Simulation summary

[r2SCAN+rVV10] SrPb3Se4 in #221: incompressibility = 53 GPa
[r²SCAN] Cs2HfO3 in #63: incompressibility = 48 GPa
[r²SCAN] BaAgCuSiTe4 in #82: incompressibility = 38 GPa
[r2SCAN+rVV10] AgCuHgGeTe4 in #82: incompressibility = 51 GPa
[r2SCAN+U] Mn2V3F10 in #12: incompressibility = 46 GPa
[r2SCAN+rVV10] RbTlCdTe3 in #9: incompressibility = 21 GPa
[r2SCAN+D4] hafnium(II) chloride (HfCl2) in #194: incompressibility = 37 GPa
[r2SCAN+rVV10] SrCaSe2 in #166: incompressibility = 50 GPa
[r2SCAN+U] SrCoTi2O6 in #31: incompressibility = 163 GPa
[r²SCAN] LaYZnGaGeAsO2 in R3m: incompressibility = 89 GPa
[r²SCAN] Li3Zn2Sn4 in #194: incompressibility = 41 GPa
[r²SCAN] Fe4AlGe in #12: incompressibility = 152 GPa
[r²SCAN] YZr2N3 in #164: incompressibility = 230 GPa
[r²SCAN] BePtO3 in R-3c: incompressibility = 244 GPa
[r²SCAN] Nb2MoTcB6 in #38: incompressibility = 307 GPa
[r2SCAN+D4] LiPt4Te4 in #166: incompressibility = 66 GPa